{"compound": "PdCu6Zn", "space_group": "P4/mmm, No. 123", "method": "r2SCAN", "calculated band gap [eV]": 0.00}
{"compound": "Rb3TaTe5", "space_group": "P6_3/m, No. 176", "method": "r2SCAN+rVV10", "calculated band gap [eV]": 0.00}